First-principles data

| Crystal | Symmetry | Case | Functional | Remark | Result |
|---|---|---|---|---|---|
| HN(CH3)2 adsorbed on the Al-terminated Ni2Al3(10-11) surface | - | - | rev-vdW-DF2 | this method missed its lab check | E_ads (negative if bound) -1.34 eV; ΔE_f (vs. CH4(g), NH3(g), H2(g)) 0.55 eV |
| first transition state for acid hydrolysis with H3O⁺ of the Si-N bond between SiF3 and NHSi(CH3)3 in a SiCN cluster model, in water | - | 3 further explicit waters, etchant at 1 mol/L, associative path; at this point: Si-O forms | ωB97M-V/SMD//B3LYP-D4 | - | Si–N(leaving group) Wiberg bond index 0.80; IAO atomic charge at the Si centre 2.01 e; charge of the departing N atom in the intrinsic atomic orbital basis -1.16 e; WBI(Si–O, forming) 0.22 |
| 4H-CSi | - | Si-site vanadium neighboring Si-site Sc, 4H polytype, charge +1, spin 1/2, on the quasi-cubic site of Si and the quasi-cubic site of Si, about C1 symmetry, nucleus: Si with 4 C at 1.86 to 1.88 Å, 1.86 Å from the atom with the most spin | hybrid DFT (HSE06) | the isotropic part lacks core polarization | smallest-magnitude principal value of the ²⁹Si hyperfine tensor 28.0 MHz; ²⁹Si principal hyperfine coupling constant (intermediate in magnitude) 29.7 MHz; largest-magnitude principal component of A(²⁹Si) 31.3 MHz |
| α-Al2O3 | No. 167 | (Cu(i) + Ga(Al)) complex, charge +3, spin 1, about C1 symmetry, nucleus: O with 4 Al at 1.91 to 2.12 Å and 1 Cu at 1.92 Å, 1.92 Å from the atom with the most spin, the lower in isotropic coupling's size of 2 such | DD-PBE0 on HSE06 geometries | - | isotropic part of the ¹⁷O hyperfine tensor -19.9 MHz; anisotropic ¹⁷O hyperfine coupling constant b (A∥ = a + 2b) -14.5 MHz; quadrupolar coupling constant χ of oxygen-17 -3.37 MHz; N↑ − N↓ in the atom's Voronoi cell 0.150 electrons |
| α-cristobalite SiO2(101) slab terminated with Cl at an areal density of 4.9 nm⁻² | - | etch step (*O)2SiCl2 + HCl(g) → (*O)SiCl3 + *OH (HCl breaking the Si-O back bond; once the site has reacted with 1 HCl), 1.63 nm² cell | HSE06-D3(BJ)//r2SCAN+rVV10 | not checked against measurements | pre-reaction adsorption energy (negative = favorable) -0.15 eV; ΔE_rxn from isolated reactants to product 0.93 eV; reaction energy from separated reactants to product at the most favorable site found -0.01 eV |
| aqueous OH⁻ etching of the Si–Si bond in SiF3-SiH2BH3⁻, a cluster model of B-doped Si | - | 3 further explicit waters, etchant at 1 mol/L, associative path | ωB97M-V/SMD//B3LYP-D4 | this method missed its lab check; no saddle was found, so a constrained structure stands in for it; continuum solvation is poor at so high a charge | Gibbs free energy of the first transition state (Si-O bond formation and H transfer) relative to the separated reactants at 25 °C 39.3 kJ mol⁻¹ |
| monoclinic HfO2 | P21/c | La on Hf's site next to interstitial Cu, charge +1, spin 1/2, about C1 symmetry, nucleus: La with 7 O at 2.23 to 2.46 Å, part of the defect, 3.07 Å from the atom with the most spin | hybrid DFT (HSE06) | hardly checked against measurements for such a metal; the isotropic part lacks core polarization | isotropic part of the ¹³⁹La hyperfine tensor -4.59 MHz; ¹³⁹La dipolar hyperfine term A_dip (A∥ = A_iso + 2A_dip) 0.50 MHz |
| wurtzite-structured Ga0.67Sc0.33N(0001) thin film with boron-terminated ZrB2(0001) top and bottom electrodes shorted together | - | 8 cation planes thick, ordered alloy with zigzag chains of the rarer cation, AlB2-type ZrB2 strained to fit the film, abrupt single-domain model | PBEsol with a finer k-mesh on r2SCAN+rVV10 geometries | the same calculation in r2SCAN+rVV10 missed its lab check; includes any change in the interface's bonding | Δφ_Bn on switching P from pointing toward the electrode to pointing away from it -0.82 eV |
| Rh | Fm-3m | Pt on Rh's site at the 1/2⟨110⟩ edge dislocation, Burgers vector 1/2⟨110⟩, line along ⟨112⟩, glide plane (111), one defect per 9.3 Å of line | RPBE on PBEsol geometries | the same calculation in r2SCAN missed its lab check in other metals | E_b to the dislocation, positive if attractive 0.12 eV |
| adsorbate-free Pd(111) | - | O atom (in CO; bonded to C) of the adsorbed product of the step CoCp(CO)2 → Co(C5H5)(CO)* + CO*, coverage 0.95 per nm² | r2SCAN+rVV10 | may be in another magnetic state; the product may have lower forms | bond distance R(O–C) 1.18 Å; height along the surface normal, measured from the adsorbate-free slab's topmost heavy atom 2.5 Å |
| NTa | No. 189 | diffusion of interstitial Al | PBEsol on r2SCAN geometries | not checked against measurements; a lower path may be missing | E_m along [001] 1.76 eV; migration energy for three-dimensional diffusion 2.14 eV |
| Zr(CH3O)(CH3)* → Zr(CH3)* + CH3O* on D0₂₃ ZrAl3(110) (Al-terminated) | - | - | harmonic transition-state theory on rev-vdW-DF2 | this method missed its lab check on barriers | log₁₀ of the forward rate constant k_f (s⁻¹) at 200 °C -0.2; log₁₀ of the forward rate constant k_f (s⁻¹) at 300 °C 1.9; log₁₀ of the forward rate constant k_f (s⁻¹) at 400 °C 3.4; log10 k_b (s⁻¹ per site, unit coverages) at 300 °C 4.2 |
| a-HfO2 on monolayer MoS2 | - | Hf atom (bonded to 5 O at 1.93 to 2.36 Å and 1 S at 2.94 Å; 2.1 Å from the defect's centre; 1.4 Å into the amorphous HfO2 from the interface) at an O dangling bond (backed by two Hf) (charge 0; spin moment 1 μB; 1.2 Å into the amorphous HfO2 from the interface) in a stack | HSE06 on HSE06+D3(BJ) geometries | one small model of the interface | Hf IAO charge (ground state) 1.48 e |
| V_Si near the interface of HfO2 over SiO2 on Si0.5Ge0.5(001) biaxially strained to Si | - | 7.4 Å into the Si0.5Ge0.5 from interface 1, the upper (001) face of Si0.5Ge0.5 against SiO2, at a site bonded to 4 Si | hybrid DFT (HSE06) | one site in one model; one charge is only metastable; the defect moves or rebonds away from this site; a nearby site is lower; a lower state of another sort isn't counted; its rebonding leaves an atom further out short of a bond; not converged with the cell's size; this method missed its lab check | E(-1/-2) − E_V, with E_V of Si0.5Ge0.5 -0.57 eV; CTL (-1/-2) depth below the Si0.5Ge0.5 CBM 1.31 eV; (-1/-2) charge transition level above the a-SiO2 VBM 3.94 eV; trap depth below the conduction band of amorphous SiO2, -1/-2 transition 3.54 eV; (-1/-2) charge transition level above the a-HfO2 VBM 3.16 eV; trap depth below the conduction band of amorphous HfO2, -1/-2 transition 2.40 eV |
| HfO4Zr | No. 7 | Ti(Hf), net spin 1 μB at charge +1 and 0 μB at charge 0 | HISS | the same atoms are lower as another defect | ΔQ in the one-dimensional configuration coordinate diagram (+1/0) 3.26 amu^½ Å; ΔR_max between charge states +1 and 0 0.22 Å |
| exchange reaction CoCl2(g) + SiH2Cl2(g) → CoHCl(g) + SiHCl3(g) | - | - | ωB97M-V//ωB97X-D3(BJ) | not checked against measurements | ΔH_rxn at 298 K 61.1 kJ mol⁻¹; reaction free energy ΔG at 100 °C and 1 bar 60.5 kJ mol⁻¹; reaction free energy ΔG at 200 °C and 1 bar 59.5 kJ mol⁻¹; reaction free energy ΔG at 300 °C and 1 bar 58.4 kJ mol⁻¹; reaction free energy ΔG at 400 °C and 1 bar 57.1 kJ mol⁻¹ |
| cubic O3Y2 | - | Bi(Y), charge -3, spin 1/2, on the Y site with 6 O at a mean 2.28 Å, about C1 symmetry, nucleus: O with 3 Y at 2.13 to 2.25 Å, 2.85 Å from the atom with the most spin | r2SCAN on HSE06 geometries | this charge is never the stable one | quadrupolar coupling constant χ of oxygen-17 -1.39 MHz; N↑ − N↓ in the atom's Voronoi cell 0.086 electrons |
| (0001)-oriented wurtzite AlN between shorted (111)-oriented platinum electrodes | - | 8 cation planes thick, fcc Pt strained to fit the film, abrupt single-domain model, with 1 N added for each outermost cation at its top interface, polarized toward the top interface, at the interface that the polarization points toward | r2SCAN+rVV10 | not checked against measurements; an electrode reconstructed | d_int (last cation plane of the film to first plane of the electrode) 3.37 Å; interface-plane rumpling on the electrode side 0.24 Å; σ_Bader (electrode half next to the interface) 3.24 e/nm²; average net Bader charge of the outermost N in the film -1.61 e; greatest out-of-plane protrusion of the film's N atoms past its interfacial cation layer 2.07 Å |
| Ge | - | (Sb(Ge) + P(Ge)) complex, at the measured lattice, charge 0, atom: P with 3 Ge at 2.34 to 2.35 Å, part of the defect | DFT (r2SCAN) | - | ground-state partial charge on phosphorus from Bader analysis -0.60 e |
| amorphous InGaZnO4 quenched at 3 K/ps | - | Zn atom (bonded to 5 O at 1.95 to 2.17 Å), defect-free, quenched sample 6 | LAK on r2SCAN geometries | such values missed their lab check; a learned potential made the glass; the sign means little, as η is near 1 | C_Q (e²qQ/h) of ⁶⁷Zn -17.9 MHz |
| amorphous Al2O3 on β-Ga2O3(-201) | - | O atom (bonded to 1 Al at 1.99 Å and 3 Ga at 2.02 to 2.06 Å; 2.6 Å from the defect's centre; 1.2 Å into the β-Ga2O3 from the interface) at an O vacancy (charge 0; 3.1 Å into the β-Ga2O3 from the interface) in a stack | PBEsol ΔSCF on HSE06 geometries | atoms' shifts narrowly missed their lab check; one small model of the interface; the glass has partly ordered | ΔE_B(O 1s) relative to the same atom in the defect-free system 0.14 eV; O 1s ΔBE, initial-state part (with defect minus without, same atom) 0.41 eV; screening part of the defect-induced O 1s core-level shift (same atom, with vs. without the defect) -0.27 eV |
| Si | Fd-3m | Bi on Si's site at the perfect screw dislocation, Burgers vector 1/2⟨110⟩, line along ⟨110⟩, core structure: glide set, reconstructed with a double period, one defect per 15.4 Å of line | dielectric-dependent r2SCAN hybrid on r2SCAN geometries | the same calculation in r2SCAN missed its lab check | dislocation binding energy of the defect with charge +1, positive if attractive 0.41 eV |
| amorphous Si3N4 slab bearing 4.3 NH2 and 4.3 NH per square nanometer of surface | - | loss peak (mostly the scissor of NH2 bonded to Si; the lower in wavenumber of 2 such) in the infrared difference spectrum (after less before, reacting groups only, field normal to the surface, 20 cm-1 line width) of the step N-H* + Hf(NMe2)4 → N-Hf(NMe2)3* + HNMe2, 1.2 nm² cell | r2SCAN+rVV10 | not checked against measurements; one small patch, and a learned potential made the glass; the product may have lower forms | loss of infrared intensity per cell, expressed as that of a single line of equal height 19 km/mol |
| interstitial oxygen near the interface between amorphous Al2O3 and the underlying amorphous In3GaZn2O8 | - | 2.5 Å into the amorphous In3GaZn2O8 from interface 2, bonded to 1 Ga + 2 In + 1 Zn at charge +1, bonded to 3 In + 1 Zn at charge -2 | HISS | one site in one model; shallow levels aren't counted; the defect moves or rebonds away from this site | equilibrium charge state for E_F = E_VBM of a-In3GaZn2O8 1 e; stable charge state at the CBM of amorphous In3GaZn2O8 -2 e |